Simulation summary

With r2SCAN, we obtain for a neutral vacancy on the N sublattice in Mg4TiN4 (magnesium titanium nitride) (space group P-1) (N-rich limit) a formation energy of 3.56 eV.